Simulation summary

Q: What does DFT (r2SCAN) give for niobium tin carbide MAX phase?
A: The enthalpy of formation is -0.5 eV atom⁻¹.

Q: What does DFT (r2SCAN) give for manganese dissolved at low concentration in Nb$_{3}$Ga$_{2}$ (P4/mbm)?
A: The manganese heat of solution is 0.32 eV, the enthalpy of dissolution per Mn atom at saturation is 0.48 eV, the volume change per Mn solute atom is -1.7 Å^3 and the Mn–vacancy binding energy is 0.44 eV.